Calculated properties

| Formula | Space group | Case | Method | Remark | top zone-centre optical mode [cm⁻¹] |
|---|---|---|---|---|---|
| TaCoGe | P4/nmm | - | HSE06 hybrid DFT | without LO-TO splitting | 335 |
| Ag2NiSi | P63/mmc | - | DFT (PBEsol) | without LO-TO splitting | 349 |
| VWN2 | Pmm2 | - | r2SCAN meta-GGA | without LO-TO splitting | 648 |
| Au2CrO2 | P-3m1 | - | DFT (PBEsol) | without LO-TO splitting | 551 |
| RuPt5 | Cmmm | - | MACE-MPA-0 (machine-learned potential) | without LO-TO splitting | 178 |
| ScGaN2 | Cm | -2% [010] uniaxial strain | r2SCAN meta-GGA | without LO-TO splitting | 708 |
| KP3 | I4/mcm | - | DFT (PBEsol) | without LO-TO splitting | 777 |
| Mo6N | P-31m | - | PET-MAD-S 1.6 (machine-learned potential) | without LO-TO splitting | 571 |
| KBe4As3 | P4/mmm | - | DFT (PBEsol) | without LO-TO splitting | 557 |
| Rb2LuGaBr6 | R-3 | - | HSE06 hybrid DFT | without LO-TO splitting | 167 |
| PbRhF6 | R-3 | - | DFT (PBEsol) | without LO-TO splitting | 557 |
| ZnGa2SeS3 | Cm | - | r2SCAN meta-GGA | without LO-TO splitting | 352 |
| Nb4C2SnS | P-6m2 | - | DFT (PBEsol) | without LO-TO splitting | 661 |
| Al2B3P4As | R3m | - | DFT (PBEsol) | without LO-TO splitting | 754 |
| Mg2Y | I4/mmm | - | PET-OMAD-S (machine-learned potential) | doubtful: it relaxed to a cell whose proportions differ from the given one's by over 8%; without LO-TO splitting | 215 |
| NaSrSCl | R3m | - | DFT (PBEsol) | without LO-TO splitting | 224 |
| BaIrNiAu | R3m | - | MACE-MPA-0 (machine-learned potential) | without LO-TO splitting | 196 |
| WMo3N4 | P-3m1 | - | DFT (PBEsol) | without LO-TO splitting | 610 |
| 3R-tantalum diselenide | - | at p = 6 GPa | r2SCAN+D3(BJ) | without LO-TO splitting | 267 |
| Sc3Ag2Zn | P4/mmm | on the lattice of Sc3Ni2Zn | MACE-MPA-0 (machine-learned potential) | without LO-TO splitting | 242 |
| La4SnSe3 | I4/mmm | -0.8% [100] uniaxial strain | r2SCAN meta-GGA | without LO-TO splitting | 178 |
| Ti4WCo3 | P4/mmm | - | HSE06 hybrid DFT | without LO-TO splitting | 325 |
| wurtzite-kesterite silver zinc tin sulfide | - | - | DFT (PBEsol) | without LO-TO splitting | 342 |
| Pd5AuIn2 | I4/mmm | - | PET-OMAD-S (machine-learned potential) | without LO-TO splitting | 198 |